First-principles data

According to HSE06-D3(BJ)//r²SCAN+rVV10 with a CCSD(T) cluster correction, the etch step (*N)3Si(NH2) + HF(g) → (*N)2SiF(NH2) + *NH (HF breaking the Si-N back bond) on NH2/NH-terminated β-Si3N4(10-10) (4.5 NH2/nm², 4.5 NH/nm²) (cell area 1.32 nm²) (remark: not checked against measurements) has a ΔE_ads prior to reaction (< 0 when bound) of -0.81 eV and a reaction energy ΔE_r (product relative to isolated reactants) of -0.40 eV.
At the HSE level, the (Sc_Mg + V_Mg) complex in magnesia (charge +2, spin 3/2, about C2v symmetry, nucleus: O with 5 Mg at 2.09 to 2.20 Å, 2.97 Å from the atom with the most spin, mean of 2 alike) shows a ¹⁷O A_iso of -14.5 MHz, an anisotropic ¹⁷O hyperfine coupling constant b (A∥ = a + 2b) of -26.4 MHz, a ¹⁷O C_Q of -9.62 MHz, an electric field gradient asymmetry parameter of 0.07, a ∫(ρ↑ − ρ↓) dV over the atom's Voronoi cell of 0.543 electrons and a N_s↑ − N_s↓ in the atom's PAW sphere of 0.010 electrons.
According to r²SCAN, an H atom (of a hydroxyl; nearest O at 1.011 and 1.63 Å; its O has Ga at 1.95 Å (which has 5 O), In at 2.15 Å (6 O)) at interstitial H (charge -1; as a hydroxyl; nearest metals Ga at 2.3 Å, In at 2.7 Å, Zn at 2.7 Å, In at 2.9 Å and In at 3.0 Å) in a-InGaZnO (In:Ga:Zn = 2:1:3) (remark: such values missed their lab check, which had only other elements; a learned potential made the glass; the structure isn't a minimum in HSE06; it may ionize in a larger cell; metals trap two of the electrons, and in HSE06 such forms are almost never as stable as charge +1) has a C_Q (e²qQ/h) of ²H of 0.168 MHz and a quadrupolar asymmetry parameter η_Q of 0.12.
At the HSE level, the (Hf_Al + H_i) complex in aluminium nitride (charge +1, spin 1/2, about Cs symmetry, nucleus: H with 2 Al at 2.00 to 2.01 Å, 4 N at 2.04 to 2.29 Å and 1 Hf at 2.08 Å, part of the defect and with the most spin) (remark: this charge is never the stable one) shows a ¹H A-tensor principal component of least magnitude of 1028 MHz, a ¹H A-tensor principal component of second-largest magnitude of 1029 MHz and a strongest principal component of the ¹H hyperfine interaction of 1041 MHz.
At the LAK on r²SCAN geometries level, an In atom (bonded to 6 O; 3.40 Å from the defect) at an O vacancy holding one H (charge -1; as H on metal; the missing O was bonded to 2 In and 2 Ga; nearest metals Ga at 1.6 Å, Ga at 1.7 Å, In at 2.5 Å, In at 2.9 Å and In at 3.5 Å) in amorphous In-Ga-Zn oxide (In:Ga:Zn = 3:2:1) (remark: such values missed their lab check, which had only other elements; a learned potential made the glass; metals trap two of the electrons, and in HSE06 such forms are almost never as stable as charge +1; includes a lasting rearrangement of the glass) shows a C_Q(¹¹⁵In) of -141 MHz.
At the r²SCAN+rVV10//rev-vdW-DF2 level, the reaction HfCp2* → Hf(Cp)* + (Cp)* on Hf/N-terminated HfN(100) (remark: this method puts whole depositions too far uphill) shows a reaction energy with each species adsorbed separately of 0.14 eV.
According to PBEsol on r²SCAN+rVV10 geometries, a free-standing (010) slab of antipolar orthorhombic (Pbca) HfO2 with 5 cation layers (10.0 x 5.2 x 5.0 Å reference cell for hkl, uncovered surfaces) (remark: not checked against measurements; it may have no barrier to the lower form; only metastable) has a surface energy σ (mean of both faces) of 1.82 J/m², an energy with respect to the bulk monoclinic (P21/c) phase of 612.4 meV per cation and an absolute electrostatic potential energy difference between the vacuum regions on either side of the slab of 0.00 eV.
At the binary-encounter-Bethe (BEB) theory on G0W0 levels//ωB97X-D3(BJ) level, gaseous AlH3(OMe2) (name: (dimethyl ether)trihydridoaluminium) (remark: not checked against measurements) shows an electron energy at which the ionization cross section peaks of 70 eV.
At the PBEsol on rescaled r²SCAN geometries level, one argon atom introduced into the amorphous Ta2N structure (in one cell, at the highest saddle of the easiest endless path, with nearby atoms Ta 2.38, Ta 2.41, Ta 2.42, N 2.52, Ta 2.56, N 2.58, N 2.73 Å away, without zero-point energy) (remark: not checked against measurements; the chain of hops may not join up in DFT; for H in metallic glasses such barriers are mostly above the measured ones; a learned potential made the glass) shows a Q_perm per atom, from Ar gas of 8.88 eV.
According to PBEsol on r²SCAN geometries, the recoil ejection of CuH from the surface of initially bare Cu(111), then modified (added H: 13.7 per nm²) (kick along the outward normal to the group CuH as a whole with ligands that it shared with its neighbours, which has 9 Cu-Cu, 2 Cu-H and 2 H-Cu bonds to the surface and whose Cu lies 0.79 Å below the highest atom, 0.66 nm² cell at 0 K) (remark: the same calculation in r2SCAN missed its lab check on differences between elements' cohesive energies) has an E_removal (neutral CuH to infinite separation, unrelaxed) of 5.45 eV.
According to LDA, La+Ta co-substituted HfO2 with the tetragonal P42/nmc structure (cation-site fractions: 6.25% La, 6.25% Ta) (epitaxially strained to the (001) plane of the polar phase at -2% biaxial strain, in its own lowest-energy orientation, single Hf28La2Ta2O64 SQS) (remark: the same calculation in r2SCAN+rVV10 missed its lab check; the tetragonal cell is distorted, and is tetragonal only on average) has a relative energy with respect to the ferroelectric Pca2_1 film of 22.9 meV per formula unit.
According to RPBE//rev-vdW-DF2, the reaction Al(N(CH3)2)2(Cp)* → Al(N(CH3)2)2* + (Cp)* on Al-terminated D023-ZrAl3(110) (remark: this method puts whole depositions too far uphill) has a reaction energy with each species adsorbed separately of -0.62 eV.
At the collision-limit rate theory on r²SCAN-D4//ωB97X-D3(BJ) level, the protolytic elimination of HCl from TiH2Cl2 + H2 to form TiH3Cl in the gas phase (remark: the same calculation in ωB97M-V missed its lab check on rates; no saddle was found, and the real rate may be far lower) shows an upper-bound log₁₀[k_∞(100 °C)/(cm³ molec⁻¹ s⁻¹)] of -37.7, an upper-bound log₁₀[k_∞(200 °C)/(cm³ molec⁻¹ s⁻¹)] of -31.5, an upper-bound log₁₀[k_∞(300 °C)/(cm³ molec⁻¹ s⁻¹)] of -27.4 and an upper-bound log₁₀[k_∞(400 °C)/(cm³ molec⁻¹ s⁻¹)] of -24.6.
According to r²SCAN+rVV10, the band of the S-H stretch of SH bonded to three Mo (one mode per cell) at the reacting site after the step H2S → SH* + H* (H2S dissociates at a bond to H) on Mo(110)-(2×1)-O surface, 0.5 ML O in threefold hollows (1.1 nm² surface cell) (remark: such values missed their lab check in r2SCAN+rVV10; the product may have lower forms) has a harmonic vibrational frequency of 2497 1/cm, a Morse-corrected vibrational frequency of 2377 1/cm and a harmonic frequency of the deuterated isotopologue (D replacing H) of 1792 1/cm.
According to r²SCAN + harmonic transition-state theory, S migration by the interstitial mechanism in VSi2 (P6222) (on the way S takes a site of Si and pushes that atom out, in the slowest direction, along [001]) (remark: not checked against measurements; an unconverged hop may be higher; most of the impurity would be trapped at vacancies, so a measured diffusivity would be lower; reaching this path from the most stable site may cost more) has a common logarithm of the diffusion constant in m² s⁻¹ at 100 °C of -18.4, a common logarithm of the diffusion constant in m² s⁻¹ at 400 °C of -13.0, a common logarithm of the diffusion constant in m² s⁻¹ at 800 °C of -10.5, a diffusion E_a (local Arrhenius slope, 400 °C) of 0.90 eV and a common logarithm of the diffusion frequency factor D₀ in m²/s at 400 °C of -6.2.
At the CCSD(T)//ωB97X-D3(BJ) level, the gas-phase dissociative electron attachment e⁻ + Nb(NtBu)(OH) → Nb(NtBu)⁻ + OH (remark: not checked against measurements; a ground state's spin is unsure; spin-contaminated) shows a minimum energy thermochemically required for the reaction at 0 K of 3.84 eV.